Crystal & Space group & Theory & Highest Γ-point phonon frequency of the simulation cell [1/cm] \\
\hline
monoclinic KLu$_{2}$TaO$_{6}$ & C2/m & HSE06 & 828.8 \\